Computed values

| Formula | Space group | System | Theory | Remark | Result |
|---|---|---|---|---|---|
| NaLiPd6 | C2/m | +2% biaxial strain in the (001) plane | r²SCAN | - | mean density of states in a window of roughly ±0.2 eV centred on EF 1.028 states/eV per atom; strain energy 4.575 meV atom⁻¹; average in-plane stress (tensile positive) 2.482 GPa |
| full-Heusler Ni2VSn | - | - | GGA-PBEsol | doubtful | mean density of states in a window of roughly ±0.2 eV centred on EF 1.059 states/eV per atom; maximum local spin moment 0.001 Bohr magnetons; spin polarisation near the Fermi level 47.77 % |
| KLaRu2O6 | P4/mmm | - | GGA-PBEsol | - | mean density of states in a window of roughly ±0.2 eV centred on EF 0.716 states/eV per atom |
| titanium nitride (TiN) | P63/mmc, hexagonal | - | GGA-PBE | - | mean density of states in a window of roughly ±0.2 eV centred on EF 0.373 states/eV per atom |
| B20 nickel monosilicide | - | uniaxial [111] strain of +3.6% | GGA-PBEsol | - | mean density of states in a window of roughly ±0.2 eV centred on EF 0.360 states/eV per atom; strain energy 8.358 meV atom⁻¹; uniaxial normal stress (compression negative) 6.553 GPa |
| BaYMn2O5 | P4/mmm, tetragonal | spin polarization neglected | GGA-PBEsol | - | mean density of states in a window of roughly ±0.2 eV centred on EF 1.295 states/eV per atom; total energy relative to the ferromagnetically initialized calculation 958.7 meV per Mn atom |
| Ba2TiVS6 | P-3m1 | - | GGA-PBEsol | doubtful | mean density of states in a window of roughly ±0.2 eV centred on EF 0.349 states/eV per atom; spin polarisation near the Fermi level 47.94 % |
| NbW2MoC4 | Cmm2 | - | GGA-PBE | - | mean density of states in a window of roughly ±0.2 eV centred on EF 0.375 states/eV per atom |
| Ca2Mg2HfScGe4 | Amm2, orthorhombic | - | GGA-PBE | - | mean density of states in a window of roughly ±0.2 eV centred on EF 0.351 states/eV per atom |
| LiPd2Sn | Fm-3m | - | GGA-PBE | - | mean density of states in a window of roughly ±0.2 eV centred on EF 0.412 states/eV per atom; mean Fermi speed 8.454 10⁵ m/s |
| ZrV2SSe5 | P3m1, trigonal | -3.6% (0001) biaxial strain, out-of-plane dimension fixed | PBE+D3(BJ) | - | mean density of states in a window of roughly ±0.2 eV centred on EF 0.476 states/eV per atom; spin polarisation near the Fermi level 0.61 %; maximum local spin moment 0.675 Bohr magnetons; strain energy 20.07 meV atom⁻¹; average in-plane stress (tensile positive) -4.726 GPa |
| lanthanum monoxide (LaO) | Fm-3m, cubic | keeping the CeO lattice | GGA-PBE | - | mean density of states in a window of roughly ±0.2 eV centred on EF 0.442 states/eV per atom; mean Fermi speed 7.664 10⁵ m/s |
| LiAgGa2Si2 | P-3m1 | - | GGA-PBE | - | mean density of states in a window of roughly ±0.2 eV centred on EF 0.228 states/eV per atom |
| hexagonal tungsten carbide | - | biaxial ε∥ = -1%, (0001) plane | GGA-PBE | - | mean density of states in a window of roughly ±0.2 eV centred on EF 0.137 states/eV per atom; strain energy 5.942 meV atom⁻¹; average in-plane stress (tensile positive) -9.095 GPa |
| Au3Ni3Sn2 | P-6m2, hexagonal | - | AM05 | - | mean density of states in a window of roughly ±0.2 eV centred on EF 0.583 states/eV per atom |
| RuNbO4 | Cmmm, orthorhombic | +2.4% (001) biaxial strain, out-of-plane dimension fixed | GGA-PBE | - | mean density of states in a window of roughly ±0.2 eV centred on EF 0.524 states/eV per atom; spin polarisation near the Fermi level -45.64 %; maximum local spin moment 0.885 Bohr magnetons; strain energy 17.69 meV atom⁻¹; average in-plane stress (tensile positive) 10.19 GPa |